GGA-PBEsol predicts that matlockite-type BaFI ([100] axis strained by +1.6%, remaining dimensions unchanged) has an effective mass of electrons of 0.47 m_e.
r²SCAN gives elpasolite caesium silver antimony chloride ((110) plane strained biaxially by +2%, remaining dimensions unchanged) (remark: doubtful) an effective mass of electrons of 0.36 m_e.
r2SCAN+SOC gives AlSb (F-43m) (+2% biaxial strain in the (111) plane) an effective mass of electrons of 0.17 m_e. When unstrained AlSb (F-43m) is measured, the electron mass is 0.3 m_e (approximate).
revPBE gives wurtzite MgTe (P63mc) (+1% biaxial strain in the (0001) plane, other dimensions held) an effective mass of electrons of 0.18 m_e.
PBE+D3(BJ) predicts that ZnAl2HfO6 (P-3m1) has an effective mass of electrons of 1.56 m_e.
LDA predicts that GaLuO3 (R3c) has an effective mass of electrons of 0.36 m_e.
PBE+D3(BJ) predicts that AsSb3Se2Te4 (Pm) (remark: doubtful: the gap is so narrow that the bands may be inverted) has an effective mass of electrons of 0.17 m_e.
rev-vdW-DF2 gives MnHfO2Br2 (Pmm2) (+3.6% uniaxial strain parallel to [010]) (remark: doubtful) an effective mass of electrons of 3.85 m_e.
GGA-PBEsol predicts that In7AlP7As (Pm) (+1% (001) biaxial strain) has an effective mass of electrons of 0.05 m_e.
LDA predicts that ordered Ge0.5Si0.5O2 (C2) has an effective mass of electrons of 1.03 m_e.
GGA-PBE gives BaCaTi2O6 (P4/mmm) an effective mass of electrons of 0.59 m_e.
r²SCAN predicts that K2PdCl4 (potassium chloropalladite) (P4/mmm) has an effective mass of electrons of 1.07 m_e.
GGA-PBE predicts that Ta2O5 (ditantalum pentoxide) (Pmmn) ([010] axis strained by +1.5%, remaining dimensions unchanged) (remark: doubtful) has an effective mass of electrons of 0.46 m_e.
GLLB-SC predicts that monoclinic disilver carbonate has an effective mass of electrons of 0.70 m_e.
r2SCAN+D3(BJ)-ATM gives ZrSiC2 (P3m1) an effective mass of electrons of 0.75 m_e.
mBJ gives SnGeSi2O8 (Immm) an effective mass of electrons of 0.36 m_e.